Simulation summary

Calculations on MgZr2Ir3 [P4/mmm] with r2SCAN yield a σ_abs/V for a small spherical nanoparticle in water at λ = 400–700 nm of 14 μm²/μm³ and a σ_abs/V for a small spherical nanoparticle in water at λ = 700–1350 nm of 5.1 μm²/μm³.

With r2SCAN, we obtain for LaNiSi [P21/c] an absolute value of the nuclear quadrupole coupling constant of nickel of 15.2 MHz, a highest pure quadrupole resonance frequency of nickel of 8.07 MHz, an electric field gradient V_zz at Si of -3.36 ×10²¹ V/m² and a quadrupole asymmetry parameter for silicon of 0.81.